DFT results

Calculations on trigonal InSnBi(11-20) surface (space group P3m1, no. 156) (5.1 Å thin film) with r²SCAN+SOC yield a work function of 3.8 eV.
With r²SCAN+SOC, we obtain for tetragonal LaRuNAs(100) surface (space group P4/nmm, no. 129) (4.0 Å thin film) a work function of 3.1 eV.
With PBEsol, we obtain for a neutral W antisite on the Rh site (WRh) (next to 10 Rh and 2 W) in hexagonal WRh5 (space group P-62m, no. 189) (36-atom supercell, Rh-rich conditions) a formation energy of 0.8 eV.
Calculations on trigonal SrLaPt2P2(11-20) surface (space group P-3m1, no. 164) (6.2 Å thin film) with HISS (remark: doubtful: it includes the strain energy of another functional's geometry) yield a surface energy of 1.3 J/m2.
With rVV10, we obtain for a free-standing 2D crystal of monoclinic indium sesquitelluride (space group C2/m, no. 12) (2 monolayers) a cleavage energy of 0.3 J/m2.
Calculations on the neutral Al vacancy (VAl) (11-fold site) in rhombohedral Ir3Al4 (space group R-3m, no. 166) (supercell size: 28 atoms) with r2SCAN yield a mean outward shift of the defect site's first shell of neighbours of -0.009 Å and a largest shift of a host atom of 0.093 Å.
With AM05, we obtain for a neutral Sn antisite on the Te site (SnTe) (next to 2 Re and 1 Sn) in rhombohedral Re3SnS4Te4 (space group R3m, no. 160) (supercell size: 24 atoms) a density of states within about 0.4 eV of the Fermi level of 0.421 states/eV per atom.
With HSE06, we obtain for monoclinic Pb4SnS4Se (space group C2, no. 5) (remark: doubtful: the cell's symmetry or starting geometry may have kept it from a lower structure) a theoretical widest gap near the Fermi level of 0.515 eV and a theoretical gap between filled and empty levels of 0.515 eV.
With PBEsol, we obtain for a neutral interstitial O atom (O_i) in trigonal Y3ZnGa3Ge2 (space group P31m, no. 157) (27-atom simulation cell, with respect to the elemental phases) a formation energy of -3.0 eV.
With r²SCAN+rVV10, we obtain for tetragonal NaMg2AlS4 (space group I-42m, no. 121) a formation energy of -1.6 eV/atom.
Calculations on orthorhombic LaPtNi3Pd (space group Imma, no. 74) with r2SCAN yield a volume of 16 Å³/atom.
Calculations on rhombohedral V3Mo2 (space group R-3m, no. 166) with PBEsol yield a bulk modulus of 230 GPa.